With r²SCAN, we obtain for ordered Na0.5Li0.5BC (P-3m1) (carriers: holes, per-atom: 0.1) a superconducting temperature with 0.1 holes per atom in r2SCAN of 49.5 K, a superconducting temperature by anisotropic theory with 0.1 holes per atom in r2SCAN of 97.5 K, an electron-phonon coupling λ with 0.1 holes per atom in r2SCAN of 1.01 and a logarithmic mean energy of the phonons that couple with 0.1 holes per atom in r2SCAN of 58.6 meV.

Calculations on ordered Mg0.25Zn0.75SiP2 (P-4) (carriers: holes, per-atom: 0.1) with r²SCAN yield a superconducting temperature with 0.1 holes per atom in r2SCAN of 9.9 K, a superconducting temperature by anisotropic theory with 0.1 holes per atom in r2SCAN of 10.9 K, an electron-phonon coupling λ with 0.1 holes per atom in r2SCAN of 0.77 and a logarithmic mean energy of the phonons that couple with 0.1 holes per atom in r2SCAN of 21.3 meV.